Calculated properties

| crystal | case | functional | ΔZPE (separated reactants → transition state) [eV] | ΔE_ZPE of reaction, separated products minus separated reactants [eV] |
|---|---|---|---|---|
| α-cristobalite SiO2(101) with 4.9 single silanols per nm² | reaction O-W(NtBu)2(NMe2)* + H → O-W(NtBu)2* + HNMe2 (ligand's removal by a hydrogen atom; following O-H* + W(NtBu)2(NMe2)2 → O-W(NtBu)2(NMe2)* + HNMe2; the grafted W is bonded to one O of the surface), 1.63 nm² cell | r2SCAN+rVV10 | 0.14 | 0.26 |